Simulation summary

We ran r²SCAN on P solute at the (11-23)[1-100] symmetrical tilt grain boundary in hcp Ru (solute swapped for a Ru atom 0.6 Å from the plane of the boundary, one per 0.83 nm² of boundary area) (remark: this method missed its lab check) and found that its segregation energy from a substitutional site in bulk Ru (negative if bound) is -1.71 eV.